First-principles data

Within LAK on r2SCAN+rVV10 geometries, 2H-WSe2 (P63/mmc) with Re on 2% of the W sites (3.2×10²⁰ cm⁻³) (bulk layered crystal, periodic array of neutral dopants, at the undoped r2SCAN+rVV10 lattice, site symmetry mm2, no spin-orbit coupling) (remark: not checked against measurements; another form is close in energy, and other methods may prefer it) is found to have a calculated mean energy of the majority-spin in-gap impurity band above the valence band maximum of 0.73 eV, a calculated energy of the in-gap impurity band bottom in the majority-spin channel with respect to the valence band edge of 0.69 eV, a calculated top of the spin-up (majority) in-gap impurity band, referenced to the valence band top of 0.75 eV, an in-gap impurity band filling (majority spin) of 100 %, a Re site-projected character of the majority-spin impurity band (IB) within the bandgap of 30 % and a total projected weight on Re's neighbors of the in-gap impurity states in the majority spin channel of 13 %.
Nb-substituted α-Ga2O3 (R-3c) ([Nb] = 1.3×10²¹ cm⁻³, 3.12% of Ga sites) (periodic array of neutral dopants, at the undoped r2SCAN lattice, no spin-orbit coupling) was studied in TASK on r2SCAN geometries (remark: not checked against measurements), where its calculated mean energy of the majority-spin in-gap impurity band above the valence band maximum equals 4.48 eV, its calculated energy of the in-gap impurity band bottom in the majority-spin channel with respect to the valence band edge equals 4.47 eV, its calculated top of the spin-up (majority) in-gap impurity band, referenced to the valence band top equals 4.49 eV, its in-gap impurity band filling (majority spin) equals 100 %, its Nb site-projected character of the majority-spin impurity band (IB) within the bandgap equals 80 % and its total projected weight on Nb's neighbors of the in-gap impurity states in the majority spin channel equals 10 %.
diamond (Fd-3m) with N on 3.12% of the C sites (5.5×10²¹ cm⁻³) (periodic array of neutral dopants, at the undoped r2SCAN lattice, site symmetry 3m, no spin-orbit coupling) was studied in r2SCAN (remark: not checked against measurements), where its calculated mean energy of the majority-spin in-gap impurity band above the valence band maximum equals 2.35 eV, its calculated energy of the in-gap impurity band bottom in the majority-spin channel with respect to the valence band edge equals 1.91 eV, its calculated top of the spin-up (majority) in-gap impurity band, referenced to the valence band top equals 2.68 eV, its in-gap impurity band filling (majority spin) equals 100 %, its N site-projected character of the majority-spin impurity band (IB) within the bandgap equals 28 % and its total projected weight on N's neighbors of the in-gap impurity states in the majority spin channel equals 47 %.
SnO2 (P42/mnm) with V on 4.17% of the Sn sites (1.1×10²¹ cm⁻³) (periodic array of neutral dopants, at the undoped r2SCAN lattice, no spin-orbit coupling) was studied in LAK on r2SCAN geometries (remark: not checked against measurements), where its calculated mean energy of the majority-spin in-gap impurity band above the valence band maximum equals 0.78 eV, its calculated energy of the in-gap impurity band bottom in the majority-spin channel with respect to the valence band edge equals 0.78 eV, its calculated top of the spin-up (majority) in-gap impurity band, referenced to the valence band top equals 0.79 eV, its in-gap impurity band filling (majority spin) equals 100 %, its V site-projected character of the majority-spin impurity band (IB) within the bandgap equals 82 % and its total projected weight on V's neighbors of the in-gap impurity states in the majority spin channel equals 7 %.
GaAlAs2 (P-4m2) containing 1.4×10²¹ C atoms/cm³ in place of 12.5% of the Al atoms (ordered alloy, periodic array of neutral dopants, at the undoped r2SCAN lattice, no spin-orbit coupling) was studied in r2SCAN (remark: not checked against measurements), where its calculated mean energy of the majority-spin in-gap impurity band above the valence band maximum equals 1.15 eV, its calculated energy of the in-gap impurity band bottom in the majority-spin channel with respect to the valence band edge equals 0.62 eV, its calculated top of the spin-up (majority) in-gap impurity band, referenced to the valence band top equals 1.31 eV, its in-gap impurity band filling (majority spin) equals 66 %, its C site-projected character of the majority-spin impurity band (IB) within the bandgap equals 21 % and its total projected weight on C's neighbors of the in-gap impurity states in the majority spin channel equals 37 %.
Within TASK on r2SCAN+rVV10 geometries, 2H-WS2 (P63/mmc) with Cl on 1.56% of the S sites (5.7×10²⁰ cm⁻³) (bulk layered crystal, periodic array of neutral dopants, at the undoped r2SCAN+rVV10 lattice, site symmetry m, no spin-orbit coupling) (remark: not checked against measurements; another form is close in energy, and other methods may prefer it) is found to have a calculated mean energy of the majority-spin in-gap impurity band above the valence band maximum of 0.82 eV, a calculated energy of the in-gap impurity band bottom in the majority-spin channel with respect to the valence band edge of 0.78 eV, a calculated top of the spin-up (majority) in-gap impurity band, referenced to the valence band top of 0.84 eV, an in-gap impurity band filling (majority spin) of 100 %, a Cl site-projected character of the majority-spin impurity band (IB) within the bandgap of 11 % and a total projected weight on Cl's neighbors of the in-gap impurity states in the majority spin channel of 60 %.
Within LAK on r2SCAN geometries, AlN (P63mc) with Se on 1.39% of the N sites (6.7×10²⁰ cm⁻³) (periodic array of neutral dopants, at the undoped r2SCAN lattice, site symmetry m, no spin-orbit coupling) (remark: not checked against measurements) is found to have a calculated mean energy of the majority-spin in-gap impurity band above the valence band maximum of 3.99 eV, a calculated energy of the in-gap impurity band bottom in the majority-spin channel with respect to the valence band edge of 3.90 eV, a calculated top of the spin-up (majority) in-gap impurity band, referenced to the valence band top of 4.02 eV, an in-gap impurity band filling (majority spin) of 100 %, a Se site-projected character of the majority-spin impurity band (IB) within the bandgap of 0.0 % and a total projected weight on Se's neighbors of the in-gap impurity states in the majority spin channel of 23 %.
InP (F-43m) with 6.25% of the In atoms replaced by Pb (1.2×10²¹ cm⁻³) (periodic array of neutral dopants, at the undoped r2SCAN+rVV10 lattice, no spin-orbit coupling) was studied in r2SCAN (remark: not checked against measurements; its carriers are neither clearly free nor bound), where its calculated mean energy of the majority-spin in-gap impurity band above the valence band maximum equals 1.03 eV, its calculated energy of the in-gap impurity band bottom in the majority-spin channel with respect to the valence band edge equals 0.59 eV, its calculated top of the spin-up (majority) in-gap impurity band, referenced to the valence band top equals 1.12 eV, its in-gap impurity band filling (majority spin) equals 94 %, its Pb site-projected character of the majority-spin impurity band (IB) within the bandgap equals 26 % and its total projected weight on Pb's neighbors of the in-gap impurity states in the majority spin channel equals 48 %.